With HSEsol, we obtain for a PtNi3(100) slab (I4/mmm) (3.6 Å film) (remark: doubtful: the cells may be in different spin or electronic states, so their differences needn't come from the stated change) a net magnetic moment of 0.83 μB per atom. Calculations on Cs2KCrBr6 (Fm-3m) with HSE12 yield a net magnetic moment of 0.30 μB per atom. Calculations on a MoFe2Pt3(101) slab (P4/mmm) (10.5 Å film) with DFT (PBEsol) yield a net magnetic moment of 1.11 μB per atom. Calculations on Ru3Co4Cu (Cm) with DFT (PBEsol) yield a net magnetic moment of 0.74 μB per atom. Calculations on RuRhCo (I4mm) with BEEF-vdW (remark: doubtful) yield a net magnetic moment of 0.34 μB per atom. Calculations on the (100) surface of U2Ir2Sn (P4/mbm) (3.8 Å film) with DFT (PBEsol) yield a net magnetic moment of 0.71 μB per atom. Calculations on Ba2SnPbOs2O12 (C2) with vdW-DF2 yield a net magnetic moment of 0.11 μB per atom. Calculations on ScFeSi (P-62m) with r2SCAN+SOC yield a net magnetic moment of 0.58 μB per atom. With rev-vdW-DF2, we obtain for Cr3TeSe8 (P-3m1) a net magnetic moment of 0.56 μB per atom. Measurements on VPt3 (Pm-3m) find a saturation moment per atom of 0.0253 μB (Cu3Au type, atomically ordered). Calculations on VPt3 (Pm-3m) with DFT (PBEsol) yield a net magnetic moment of 0.31 μB per atom. With DFT (PBEsol), we obtain for Mg4Ce2PtCu (Amm2) a net magnetic moment of 0.20 μB per atom. Calculations on copper(II) molybdate-III with BLYP (remark: not the ground state) yield a net magnetic moment of 0.17 μB per atom.